DFT results

HISS predicts that Mo₂Si₃C₅ (R3m, no. 160) (-0.5% uniaxial strain parallel to [0001]) has a near-Fermi-level density of states (DOS, window half-width ≈ 0.2 eV) of 0.212 states/eV per atom, an E(ε) − E(0) of 0.411 meV/atom and a uniaxial stress (tension positive) of -2.334 GPa.
OFR2 predicts that Pt₂B (P6₃/mmc, no. 194) (+2.25% (0001) biaxial strain, out-of-plane dimension fixed) has a near-Fermi-level density of states (DOS, window half-width ≈ 0.2 eV) of 0.562 states/eV per atom, an E(ε) − E(0) of 17.75 meV/atom and a direction-averaged in-plane stress σip (positive for tension) of 9.765 GPa.
HSE06 predicts that AgY₂Cd (P4/mmm, no. 123) ((001) plane strained biaxially by +1.2%) has a near-Fermi-level density of states (DOS, window half-width ≈ 0.2 eV) of 0.571 states/eV per atom, a Fermi-surface average of vF of 5.388 10⁵ m/s, an E(ε) − E(0) of 2.459 meV/atom and a direction-averaged in-plane stress σip (positive for tension) of 1.402 GPa.
vdW-DF-cx gives ZnNiPtTi (I4̄m2, no. 119) (-2.25% uniaxial strain parallel to [100]) (remark: doubtful: the average over energy may be far from the value at the Fermi level itself, and can even change the other way) a near-Fermi-level density of states (DOS, window half-width ≈ 0.2 eV) of 0.606 states/eV per atom.
LAK predicts that Ga₂Cu₂S₃Te (P3m1, no. 156) has a near-Fermi-level density of states (DOS, window half-width ≈ 0.2 eV) of 0.203 states/eV per atom.
LDA (VWN) predicts that OsSc₂Mg₃ (P4/mmm, no. 123) has a near-Fermi-level density of states (DOS, window half-width ≈ 0.2 eV) of 0.430 states/eV per atom.
PBEsol predicts that Ta2Si (P63/mmc) has a near-Fermi-level density of states (DOS, window half-width ≈ 0.2 eV) of 0.729 states/eV per atom, a Drude ħω_p (rms average over x, y and z) of 5.019 eV, a Drude ħω_p (ab-plane component) of 4.931 eV, a bare c-axis plasma frequency ωp,c of 5.192 eV, a (ρλ)_avg over directions of 9.730 10⁻¹⁶ Ω m² and a product of resistivity and electron mean free path in the ab plane of 9.440 10⁻¹⁶ Ω m².
HSE06 gives BaRhSi2 (R-3m) a near-Fermi-level density of states (DOS, window half-width ≈ 0.2 eV) of 0.561 states/eV per atom and a Fermi-surface average of vF of 5.070 10⁵ m/s.
vdW-DF-cx predicts that As5P3 (P3m1) (remark: doubtful: it relaxed to a cell whose proportions differ from the given one's by over 8%) has a near-Fermi-level density of states (DOS, window half-width ≈ 0.2 eV) of 0.161 states/eV per atom.
revTPSS predicts that Al₂MoTi₃ (P3̄m1, no. 164) has a near-Fermi-level density of states (DOS, window half-width ≈ 0.2 eV) of 0.439 states/eV per atom.
HSEsol+SOC gives Y₂Ag (P4/mmm, no. 123) (constrained to the MgY₂ lattice) a near-Fermi-level density of states (DOS, window half-width ≈ 0.2 eV) of 1.039 states/eV per atom.
r2SCAN predicts that Cd₅Pt (P6̄2m, no. 189) has a near-Fermi-level density of states (DOS, window half-width ≈ 0.2 eV) of 0.275 states/eV per atom, a Drude ħω_p (rms average over x, y and z) of 7.350 eV, a Drude ħω_p (ab-plane component) of 7.186 eV, a bare c-axis plasma frequency ωp,c of 7.668 eV, a (ρλ)_avg over directions of 11.15 10⁻¹⁶ Ω m² and a product of resistivity and electron mean free path in the ab plane of 11.46 10⁻¹⁶ Ω m².
WC predicts that Hf₂Ge (I4/mcm, no. 140) (+3% uniaxial strain parallel to [100]) (remark: doubtful) has a near-Fermi-level density of states (DOS, window half-width ≈ 0.2 eV) of 0.376 states/eV per atom.
mBEEF predicts that Ir₂Zr₂Ca (I4/mmm, no. 139) ((001) plane strained biaxially by -1.5%) has a near-Fermi-level density of states (DOS, window half-width ≈ 0.2 eV) of 0.657 states/eV per atom, an E(ε) − E(0) of 4.831 meV/atom and a direction-averaged in-plane stress σip (positive for tension) of -2.541 GPa.
PBEsol predicts that ω-Zr has a near-Fermi-level density of states (DOS, window half-width ≈ 0.2 eV) of 0.990 states/eV per atom and a Fermi-surface average of vF of 3.323 10⁵ m/s.
LDA gives Ta2AuMg (P4/mmm) a near-Fermi-level density of states (DOS, window half-width ≈ 0.2 eV) of 0.791 states/eV per atom and a Fermi-surface average of vF of 4.344 10⁵ m/s.